At the RPBE//rev-vdW-DF2 level, SiH(CH3)3(ads) → SiH(CH3)2(ads) + CH3(ads) on F-covered Mo(110), initial F coverage 10.7 atoms nm⁻² (surface cell area 1.12 nm²) (remark: the layer has a lower arrangement that the search missed; the layer rearranges into a higher form than its reference, and a lower one may exist; only an estimate, as no saddle converged) shows a transition-state energy referenced to the vapour-phase reactant of 1.76 eV.